DFT results

- trigonal Co₂NiSi₆ (P3̄m1, No. 164): PET-OMat-S (machine-learned potential) formation energy -0.44 eV per atom
- Hf2Si (I4/mcm): DFT-r2SCAN (remark: doubtful: it includes the strain energy of another functional's geometry) formation energy -0.77 eV per atom; vs observed: formation enthalpy = -190 kJ/mol (298 K)
- cubic ordered Sc₂Mg₀.₅Zn₀.₅O₄ (F4̄3m, No. 216): DFT (LDA) formation energy -3.46 eV per atom
- BiOI (Pnma): DFT (LDA) (remark: doubtful: it includes the strain energy of another functional's geometry) formation energy -1.04 eV per atom
- monoclinic Li₄As₃PSe₈ (Cm, No. 8): revPBE (remark: doubtful: it includes the strain energy of another functional's geometry) formation energy -0.47 eV per atom
- Bi4AsTe2Se2Br (Cm): PBEsol+D3(BJ) formation energy -0.30 eV per atom
- triclinic Hg₂MgZn₃Se₆ (P1, No. 1): RPBE formation energy -0.66 eV per atom
- monoclinic ordered In₀.₅Ga₀.₅Sb₀.₅As₀.₅ (Pm, No. 6): DFT-PBE formation energy -0.17 eV per atom
- cubic ordered AlSb₀.₇₅As₀.₂₅ (P4̄3m, No. 215): DFT-r2SCAN (remark: doubtful: it includes the strain energy of another functional's geometry) formation energy -0.34 eV per atom
- PtAg3 (Pm-3m): MACE-MPA-0 (machine-learned potential) formation energy 0.00 eV per atom
- CdZnCl2Br2 (Cm), sheet, 1 layer: PBE+D3(BJ) formation energy -1.07 eV per atom
- hexagonal SiC (P6̄m2, No. 187), freestanding sheet, 1 ML: DFT (LDA) (remark: doubtful: it includes the strain energy of another functional's geometry) formation energy 0.37 eV per atom